Calculated properties

With HSE06, we obtain for Sr2ZnSbP (space group Ima2, orthorhombic) an excess enthalpy over a mechanical mixture of Ibam Sr2ZnSb2 and Ibam Sr2ZnP2 of 38.20 meV per atom.
With BEEF-vdW, we obtain for Sr4Zn2Sb3P (space group Cm, monoclinic) (remark: doubtful: it includes the strain energy of another functional's geometry) an excess enthalpy over a mechanical mixture of Ibam Sr2ZnSb2 and Ibam Sr2ZnP2 of 20.58 meV per atom.